First-principles data

crystal & system & theory & remark & result \\
\hline
a-Al2O3 (7.2 OH/nm²) & band of the bend of OH bonded to two Al (the highest in wavenumber of 4 such; one mode per cell) at the reacting site after the step O-H* + HfCl4 → O-HfCl3* + HCl, lateral cell size 1.1 nm² & DFT-PBEsol & such values missed their lab check in r2SCAN+rVV10; one small patch, and a learned potential made the glass; other bonds also changed, which the equation doesn't show; the product may have lower forms & harmonic wavenumber 1329 cm^-1 \\
a-Si3N4 surface (4.3 NH2 nm⁻², 4.3 NH nm⁻²) & band of the umbrella of CH3 bonded to N (6 modes per cell) at the reacting site after the step N-H* + Hf(NMe2)4 → N-Hf(NMe2)3* + HNMe2, lateral cell size 1.2 nm² & DFT-PBEsol & such values missed their lab check in r2SCAN+rVV10; one small patch, and a learned potential made the glass; the product may have lower forms & intensity-weighted ⟨ν̃_harm⟩ 1372 cm^-1 \\
amorphous SiO2 with 4.1 OH per nm² & band of the antisymmetric C-H stretch of CH2 bonded to C and N (mixed with the symmetric C-H stretch of CH3 bonded to C; the higher in wavenumber of 2 such; one mode per cell) at the reacting site before the step (O)2Hf(NEtMe)2* + H2O → (O)2Hf(NEtMe)(OH)* + HNEtMe (earlier: Hf(NEtMe)4 binds at O-H and loses NEtMe as HNEtMe, then the grafted group loses NEtMe as HNEtMe to another O-H), 1.5 nm² cell & r2SCAN+rVV10 & such values missed their lab check in r2SCAN+rVV10; one small patch, and a learned potential made the glass & harmonic wavenumber 3026 cm^-1; anharmonic frequency (Morse estimate) 2897 cm^-1; harmonic wavenumber with deuterium substituted for hydrogen 2242 cm^-1 \\
a-InGaZnO4 (6.9 OH/nm²) & band of the Ga-O stretch of OH bonded to Ga (the higher in wavenumber of 2 such; one mode per cell) at the reacting site before the step O-H* + TiCl4 → O-TiCl3* + HCl, lateral cell size 1.2 nm² & DFT-PBEsol & such values missed their lab check in r2SCAN+rVV10; one small patch, and a learned potential made the glass & harmonic wavenumber 669 cm^-1 \\